We ran r2SCAN on Bi substituting for Cd in Y2CdS4 (I41/amd) (1 in 4) and found that its substitution energy E_sub is 2.28 eV.
When the intermetallic Nb2CoCuSn2(11-20) surface (P3m1, trigonal) (4.3 Å thick) is calculated with PBEsol, the average nearest-neighbor distance ⟨d_NN⟩ is 2.582 angstrom, the film thickness t from the outermost nuclear positions is 3.173 angstrom and the minimum interatomic distance is 2.459 angstrom.
When BaSe (cubic, Fm-3m) is measured, the electron affinity is 0.95 eV (298 K). We ran SCAN on the NaCl-type BaSe(110) surface (11.6 Å thick) and found that its electron affinity χ is 2.04 eV.
When the (110) facet of Ba2S3 (barium sulfide) (I41md, tetragonal) (8.3 Å thick) is calculated with HSE06, the ionization potential (IP) is 5.02 eV.